We ran r2SCAN on ScZr5N4 [C2/m] and found that its formation enthalpy is -1.60 eV atom⁻¹.

We ran RPA, on RPBE's structures on the (011) face of orthorhombic Cu6 In6 Y1 [Immm] (sites: 1) and found that its adsorption energy of COOH in the random phase approximation is -0.45 eV, its adsorption energy of HCOO in the random phase approximation is -1.25 eV and its RPA adsorption energy difference (COOH minus HCOO) is 0.79 eV.

We ran r2SCANh on monoclinic Cd11 Cu1 Hg12 O24 [C2/m] (remark: the magnetic order is undecided) and found that its largest site-resolved magnetic moment is 0.73 μB and its magnetization is 0.02 T.

When CoAs2O6 [P-31m] is calculated with r2SCAN+U+rVV10, the elastic shear modulus is 90 GPa and the elastic modulus is 231 GPa.

When a Tl dopant on a Pb site (Tl_Pb) in orthorhombic O9 Pb3 Ti2 Zr1 [Pmm2] is calculated with r2SCAN, against HSE06's band edges, the depth of the donor charge transition level from the CBM is 2.68 eV, the depth of the defect's deepest level from the nearer band edge is 0.71 eV, the acceptor energy level EA measured from the top of the valence band is 0.71 eV, the classical barrier for nonradiative carrier capture is 0.94 eV and the photon energy at the acceptor emission maximum is 1.89 eV.

We ran r2SCAN on the (101) face of tetragonal Cu1 Rh2 Zr1 [P4/mmm] and found that its surface energy per unit area is 2.22 J/m2.

When orthorhombic Mg2 S3 Zn1 [Cmc21] is calculated with G0W0 with spin-orbit coupling, the calculated energy gap is 4.91 eV.

When tetragonal Ba1 Ge3 Rh1 [I4mm] is calculated with r2SCAN, the mean atomic volume is 21.2 Å³ per atom.